MACE-MPA-0 (machine-learned potential) run on TiNbN2 (P4/mmm), -1% uniaxial strain along [100] finished: E(ε) − E(0) = 0.739 meV atom⁻¹, uniaxial stress (tension positive) = -2.303 GPa
PBE+D3(BJ) run on V2Mo2O11 (R-3m) (remark: doubtful) finished: hole effective mass mh* harmonically averaged over directions = 2.099 mₑ